Computed values

## NaAgGe2H6 in Pm
DFT-r2SCAN results
conduction-band effective mass: 0.47 mₑ

## Mg₅CaAs₄ in P3̄m1, under biaxial strain of -4.5% in the (101̄0) plane
MACE-MPA-0 (machine-learned potential) results
remark: without LO-TO splitting
ω_max(Γ): 278 1/cm

## ZnAg₂SiSTe₃ in Cm
DFT-r2SCAN results
conduction-band effective mass: 0.13 mₑ

## NbTaV in I4mm
DFT-PBEsol results
Debye temperature derived from elastic moduli: 253.9 K

## HgZnBe₂S₄ in P4̄2m, under biaxial strain of +0.5% in the (001) plane
DFT-HSE06 results
mean atomic volume: 18.3 Å³/atom

## CuNb₂CS₂ in P3m1, under biaxial strain of -0.5% in the (112̄0) plane
rev-vdW-DF2 results
N(E) within ~0.2 eV of E_F: 0.275 states/eV per atom

## LuNi2Si2 in I4/mmm, +2% uniaxial strain along [100]
DFT-HSE06 results
mean atomic volume: 14.5 Å³/atom

## Zr2Pb2CGe3 in Pmm2
DFT-r2SCAN results
formation energy per atom: 0.39 eV per atom

## Na2PtS2 in Immm
DFT-r2SCAN results
low-frequency dielectric constant: 12.8

## Zn₃MgTe₄ in Amm2
AM05+U results
mean atomic volume: 29.2 Å³/atom

## AlNiGe in F4̄3m, uniaxial strain ε = +0.8% along [110]
rev-vdW-DF2 results
mean atomic volume: 15.2 Å³/atom

## lead hafnate in R3m, under biaxial strain of -0.75% in the (0001) plane
WC results
strain energy: 1.514 meV atom⁻¹
avg. in-plane stress (+ = tension): -2.131 GPa

## InTlCs₂I₄ in P2/m
DFT-r2SCAN results
calculated smallest direct gap: 2.984 eV

## Sn₂Al₃RhY₃ in P6̄2m
optB88-vdW results
N(E) within ~0.2 eV of E_F: 0.283 states/eV per atom

## IrMoGeSi in Cmmm
DFT-PBEsol results
minimum optical phonon frequency ω_min at the Γ point (imaginary modes negative): 82.29 1/cm
electron-phonon mass enhancement parameter λ: 0.687
300 K electron mean free path: 4.237 nm

## InCu₄La in F4̄3m
DFT-PBEsol results
bulk modulus: 107 GPa